- nickel zinc germanide Ni6Zn2Ge (space group P-62m), neutral oxygen in an interstitial position (O_i), cell size N_atoms = 27: SOGGA density of states within about 0.4 eV of the Fermi energy 0.857 states/eV per atom
- intermetallic Y3Ru3Ga8 (space group C2/m), calcium substituting for yttrium (Ca_Y) (16-fold site), 1/6 substitution: r²SCAN+SOC density of states within about 0.4 eV of the Fermi energy 0.481 states/eV per atom
- tetragonal Cr2B, chlorine substituting for boron (Cl_B), 1/8 substitution: r²SCAN+SOC density of states within about 0.4 eV of the Fermi energy 0.790 states/eV per atom
- intermetallic ZrNiAl (space group P-62m): DFT (LDA) density of states within about 0.4 eV of the Fermi energy 0.586 states/eV per atom
- BaCuO2 (space group P4/mmm), Se substituting for O, 1 in 16: HISS density of states within about 0.4 eV of the Fermi energy 0.163 states/eV per atom
- intermetallic FePd2Cu (space group P4/mmm), neutral palladium monovacancy (V_Pd), cell size N_atoms = 32: DFT-HSE06 density of states within about 0.4 eV of the Fermi energy 0.341 states/eV per atom, spin polarization P close to the Fermi level -45.06 %, total spin magnetic moment of the cell 30.64 μB, largest on-site spin moment 3.550 μB
- Mg3Pd2Ag3 (space group P-62m): DFT-r2SCAN density of states within about 0.4 eV of the Fermi energy 0.310 states/eV per atom
- intermetallic Ti3Al7 (space group P-1), gallium substituting for aluminum (Ga_Al) (site 3 of 4), 1/21 substitution: DFT-PBEsol density of states within about 0.4 eV of the Fermi energy 0.470 states/eV per atom
- intermetallic HfTiW14 (space group Cmmm), neutral tungsten monovacancy (V_W) (site 6 of 6), cell size N_atoms = 32: r²SCAN+SOC density of states within about 0.4 eV of the Fermi energy 0.527 states/eV per atom
- tantalum niobium carbide Ta4Nb3C7 (space group R-3m), germanium substituting for carbon (Ge_C) (site 2 of 4), 14.3% Ge substitution: WC density of states within about 0.4 eV of the Fermi energy 0.415 states/eV per atom
- Ta4Al2CN (space group P-3m1), neutral oxygen in an interstitial position (O_i), cell size N_atoms = 32: DFT-r2SCAN density of states within about 0.4 eV of the Fermi energy 0.292 states/eV per atom
- MgLaZn (space group P31m): MS0 density of states within about 0.4 eV of the Fermi energy 0.827 states/eV per atom
- MgHf4Zr5 (space group P4/mmm): r²SCAN+SOC density of states within about 0.4 eV of the Fermi energy 1.191 states/eV per atom
- GeNb2SiSb2 (space group P-4m2): AM05 density of states within about 0.4 eV of the Fermi energy 0.246 states/eV per atom
- strontium calcium tantalum oxide Sr2CaTaO6 (space group C2/m): DFT-PBEsol density of states within about 0.4 eV of the Fermi energy 0.969 states/eV per atom
- Mn3Co8Si5 (space group Pm-3m), neutral Co vacancy, 32-atom cell: r²SCAN+rVV10 density of states within about 0.4 eV of the Fermi energy 0.312 states/eV per atom, spin polarization P close to the Fermi level 53.74 %, total spin magnetic moment of the cell 31.08 μB, largest on-site spin moment 3.330 μB
- Ca2RuPt3Si4 (space group P-4m2), neutral Ru-on-Pt antisite (5-fold site), 30-atom cell: AM05 density of states within about 0.4 eV of the Fermi energy 0.425 states/eV per atom
- Sr3Mg3Ga8 (space group C2/m), Sn substituting for Ga (5-fold site), 1 in 16: DFT-PBEsol density of states within about 0.4 eV of the Fermi energy 0.330 states/eV per atom
- titanium molybdenum carbide Ti5Mo2C7 (space group R-3m): DFT-r2SCAN density of states within about 0.4 eV of the Fermi energy 0.265 states/eV per atom
- intermetallic MgZnSn (space group Cmc21), cadmium substituting for zinc (Cd_Zn), 1/8 substitution: DFT (LDA) density of states within about 0.4 eV of the Fermi energy 0.275 states/eV per atom
- ZrCuGe (space group P4/nmm): r²SCAN-L density of states within about 0.4 eV of the Fermi energy 0.394 states/eV per atom
- hafnium tantalum niobium carbide HfTaNbC3 (space group P3m1), neutral oxygen in an interstitial position (O_i), cell size N_atoms = 48: DFT-r2SCAN density of states within about 0.4 eV of the Fermi energy 0.350 states/eV per atom
- niobium nitride Nb8N (space group P42/mnm), tungsten substituting for niobium (W_Nb) (14-fold site), 1/32 substitution: r²SCAN+SOC density of states within about 0.4 eV of the Fermi energy 0.814 states/eV per atom
- intermetallic V3Pt4Ni (space group Pmmm), neutral platinum monovacancy (v_Pt) (next to 4 Pt and 8 V), cell size N_atoms = 32: DFT-PBEsol density of states within about 0.4 eV of the Fermi energy 1.052 states/eV per atom